DFT results

## Ti4TaRh3 (P4/mmm)
DFT (r2SCAN) results
minimum Ti–Rh interatomic distance: 2.66 Å
minimum Ti–Ta interatomic distance: 2.80 Å

## CuRuSr2N (P4/mmm, no. 123)
DFT (r2SCAN) results
minimum Ru–N interatomic distance: 1.89 Å
minimum Sr–N interatomic distance: 2.68 Å
minimum Sr–Cu interatomic distance: 3.28 Å